Task: estimate the HSE06+BSE result for RbAu2PS4 (I222, orthorhombic) (on the lattice of RbAu2PSe4).
Answer: E_b (lowest direct exciton) 0.716 eV

Task: estimate the HSE06+BSE result for HfZrN2O (I4mm).
Answer: E_b (lowest direct exciton) 0.337 eV, optical gap (lowest bright exciton) 2.851 eV and n_BSE(589 nm) 2.515

Task: estimate the HSE06+BSE result for Sr2MgN6C6O6 (R-3, rhombohedral).
Answer: E_b (lowest direct exciton) 1.596 eV, optical gap (lowest bright exciton) 4.393 eV and n_BSE(589 nm) 1.946

Q: What does HSE06+BSE give for the strontium hafnium vanadium oxide SrHfV2O8 (C2/m, monoclinic) (-1.5% uniaxial strain along [001])?
A: The E_b (lowest direct exciton) is 1.365 eV, the optical gap (lowest bright exciton) is 3.448 eV and the n_BSE(589 nm) is 2.037.

Task: estimate the HSE06+BSE result for xenotime-type LuPO4 (at 6 GPa) (remark: doubtful).
Answer: E_b (lowest direct exciton) 2.110 eV, optical gap (lowest bright exciton) 6.273 eV and n_BSE(589 nm) 1.847
Measurements on LuPO4 (I41/amd) at ambient pressure find a refractive index of 1.855 (at 589 nm, along c).

Q: What does HSE06+BSE give for CsLi2BiBr6 (R-3) (-0.5% biaxial strain in the (10-10) plane)?
A: The E_b (lowest direct exciton) is 0.912 eV, the optical gap (lowest bright exciton) is 3.565 eV and the n_BSE(589 nm) is 2.084.

Q: What does HSE06+BSE give for Sr2ScNbO6 (Fm-3m)?
A: The E_b (lowest direct exciton) is 0.521 eV and the n_BSE(589 nm) is 2.274.

Q: What does G0W0+BSE give for TiAs2O6Br2 (P-3, trigonal) (remark: doubtful: the cells may differ in a second way, such as a distortion that only some of them made, so their differences needn't come from the stated change)?
A: The E_b (lowest direct exciton) is 0.653 eV.

Q: What does HSE06+BSE give for the zinc chloride ZnCl2 (I-42d, tetragonal)?
A: The E_b (lowest direct exciton) is 0.674 eV, the optical gap (lowest bright exciton) is 4.791 eV and the n_BSE(589 nm) is 1.877.
Experimentally, it has a refractive index of 1.687 (α, at 589 nm, lower of two principal indices).

Q: What does HSE06+BSE give for rock-salt SrSe?
A: The E_b (lowest direct exciton) is 0.305 eV, the optical gap (lowest bright exciton) is 3.408 eV and the n_BSE(589 nm) is 2.496.
Measurements on SrSe (Fm-3m) find a refractive index of 2.22 (at 589 nm).

Q: What does HSE06+BSE give for β-cristobalite SiO2 (I-42d, tetragonal)?
A: The E_b (lowest direct exciton) is 1.363 eV and the n_BSE(589 nm) is 1.546.
Experiment gives SiO2 (amorphous) a refractive index of 1.46 (glass). Experiment gives SiO2 (α-quartz, P3121) an exciton binding energy of 0.6 eV (single crystal, approximate, absorption edge minus first exciton peak).

Task: estimate the HSE06+BSE result for the magnesium zinc oxide Mg5ZnO6 (P-6m2, hexagonal) (at 8 GPa).
Answer: E_b (lowest direct exciton) 0.638 eV, optical gap (lowest bright exciton) 4.201 eV and n_BSE(589 nm) 1.798

Task: estimate the HSE06+BSE result for ilmenite NaNbO3.
Answer: E_b (lowest direct exciton) 1.266 eV, optical gap (lowest bright exciton) 4.529 eV and n_BSE(589 nm) 2.123

Q: What does HSE06+BSE give for the sodium tantalum fluoride NaTaF6 (Fm-3m, cubic)?
A: The E_b (lowest direct exciton) is 4.610 eV, the optical gap (lowest bright exciton) is 4.793 eV and the n_BSE(589 nm) is 1.447.

Q: What does G0W0+BSE give for α-CaF2 (-0.75% uniaxial strain along [111])?
A: The E_b (lowest direct exciton) is 1.317 eV, the optical gap (lowest bright exciton) is 9.768 eV and the n_BSE(589 nm) is 1.522.
As measured, unstrained CaF2 (Fm-3m) has an exciton binding energy of 1 eV (single crystal, from exciton peak to conduction band bottom, spectra accuracy about 0.6 eV, X-ray emission/quantum yield spectra). As measured, unstrained CaF2 (fluorspar, Fm-3m) has a refractive index of 1.434 (at 589 nm).

Q: What does HSE06+BSE give for Ca2ZnO2ClBr (I4mm, tetragonal) (on the lattice of Sr2ZnO2ClBr)?
A: The E_b (lowest direct exciton) is 0.647 eV and the n_BSE(589 nm) is 1.968.

Task: estimate the HSE06+BSE result for AlB2N3 (Cmc2_1, orthorhombic) (+2% biaxial strain in the (001) plane).
Answer: E_b (lowest direct exciton) 0.402 eV and n_BSE(589 nm) 2.179

Task: estimate the HSE06+BSE result for rhombohedral BaTiO3 (R3m, rhombohedral).
Answer: E_b (lowest direct exciton) 0.529 eV, optical gap (lowest bright exciton) 3.894 eV and n_BSE(589 nm) 2.398
When BaTiO3 (P4mm) is measured, the refractive index is 2.365 (at 546 nm).

Task: estimate the HSE06+BSE result for w-BN (P63mc) (+1% biaxial strain in the (11-20) plane, other dimensions held).
Answer: E_b (lowest direct exciton) 0.539 eV, optical gap (lowest bright exciton) 9.341 eV and n_BSE(589 nm) 2.200
Measurements on unstrained BN (hexagonal, P63/mmc) find an exciton binding energy of 130 meV. Measurements on unstrained BN (zincblende, F-43m) find a refractive index of 2.117 (nominally at 540-590 nm).

Task: estimate the HSE06+BSE result for SrZrSi2O7 (C2) (-1% biaxial strain in the (001) plane).
Answer: E_b (lowest direct exciton) 1.500 eV, optical gap (lowest bright exciton) 5.384 eV and n_BSE(589 nm) 1.892

Q: What does HSE06+BSE give for the calcium oxide CaO2 (C2/c, monoclinic)?
A: The E_b (lowest direct exciton) is 1.984 eV and the n_BSE(589 nm) is 1.848.
Measurements on CaO2 (tetragonal, I4/mmm) find a refractive index of 1.895 (at 589 nm).

Q: What does HSE06+BSE give for the strontium indium niobium oxide Sr2InNbO6 (Fm-3m, cubic)?
A: The E_b (lowest direct exciton) is 1.019 eV, the optical gap (lowest bright exciton) is 4.775 eV and the n_BSE(589 nm) is 2.189.

Q: What does G0W0+BSE give for the strontium tin oxide Sr2SnO4 (P2_1/m, monoclinic) (at 4 GPa)?
A: The E_b (lowest direct exciton) is 0.781 eV, the optical gap (lowest bright exciton) is 3.925 eV and the n_BSE(589 nm) is 1.886.

Task: estimate the HSE06+BSE result for the calcium mercury fluoride Ca3HgF8 (Pm-3m, cubic).
Answer: E_b (lowest direct exciton) 1.903 eV and n_BSE(589 nm) 1.576